According to HSE06 on r2SCAN geometries, an O atom (neighbours Ga at 1.82 Å (which has 3 O), Zn at 1.94 Å (4 O), In at 2.07 Å (5 O); 2.84 Å from the defect) at an O vacancy (charge 0; the missing O was bonded to 2 In and 1 Ga; nearest metals In at 1.7 Å, Ga at 1.7 Å, In at 1.8 Å, Zn at 3.4 Å and In at 3.8 Å) in low-density amorphous InGaZnO$_{4}$ (4.75 g/cm³) (remark: such values missed their lab check; a learned potential made the glass) has a C_Q (e²qQ/h) of ¹⁷O of 5.07 MHz and a quadrupolar asymmetry parameter η$_{Q}$ of 0.80.